compound & space group & system & method & remark & minimum lanthanum–silicon separation within the combined coordination environment of La and its starting site [Å] & stretching constant k(La–Si) for the nearest Si among atoms neighboring La or its starting site [eV/Å²] & La–C distance for the 2 nearest C atoms among the neighbors of La and of its initial site [Å] & La–C stretching force constant for the 2 nearest C atoms among the neighbors of La and of its initial site [eV/Å²] & distance r(La–Si) for the 2nd to 3rd nearest of the Si atoms adjacent to La or to its site before relaxation [Å] & spring constant for stretching between lanthanum and each of the 2nd through 3rd closest silicon atoms adjacent to it or to its initial position [eV/Å²] \\
\hline
4H-SiC & P6₃mc & La incorporated on the C sublattice, 4H structure, La displaced from the hexagonal carbon site on relaxation, defect charge -1 & HSE06 & from a small supercell, whose images affect the defect strongly & 2.61 & 9.5 & 2.62 & 2.2 & 2.68 & 8.3 \\